First-principles data

PBE run on SnGeSi2O8 (Pmmm), shear strain of +2.25% between the [100] and [001] directions finished: mean distance to the closest neighbouring atom = 1.841 Å, min. Si–1NN distance = 1.759 Å, longest Si bond length in the first coordination shell = 1.969 Å
PBEsol run on MgBi2Se4, sheet, cell parameters taken from MgIn2Se4 finished: mean distance to the closest neighbouring atom = 2.752 Å, thickness between the outermost atoms = 11.36 Å, average of the 4 shortest interatomic distances from the Bi site = 2.800 Å
PBE run on hexagonal lithium potassium sulfate (remark: without LO-TO splitting) finished: highest Γ-point phonon frequency = 1129 cm^-1
PBE+D3(BJ) run on Bi4S3Te3 (R3m), +2% strain applied along the [1-100] axis (remark: doubtful: the gap is so narrow that the bands may be inverted) finished: reciprocal of the direction-averaged inverse hole effective mass = 0.477 mₑ